Calculated properties

| Crystal | Space group | Case | Method | Remark | Result |
|---|---|---|---|---|---|
| Hf5ZrIr4Cu2 | C2/m | - | SevenNet-0 (machine-learned potential) | doubtful: it relaxed to a cell whose proportions differ from the given one's by over 8% | heat of formation -0.66 eV per atom |
| hexagonal InGaO$_3$ | - | - | DFT (r2SCAN) | - | heat of formation -1.97 eV per atom |
| Pd$_2$CuAl | #139 | (100) surface, film 12.0 angstroms in thickness | WC | doubtful: it includes the strain energy of another functional's geometry | surface formation energy 1.80 J m⁻² |
| L12 TaIr$_3$ | - | Cd at the Ta position (CdTa), sublattice concentration 1/8 | DFT (LDA) | - | near-Fermi-level density of states (DOS, window half-width ≈ 0.4 eV) 0.559 states/eV per atom |